DFT results

Ba2LaRuS2O4 (I4/mmm) was studied in SevenNet-l3i5 (machine-learned potential) (remark: not the ground state), where its cell volume per atom equals 20.0 Å3/atom.

Within HSE12s+SOC, a (100) thin film of intermetallic MgAg2Cu (film thickness ca. 10 Å, Miller indices {110} in the underlying tetragonal lattice, Cd substitution at the outermost Ag positions) is found to have a work function of 3.94 eV.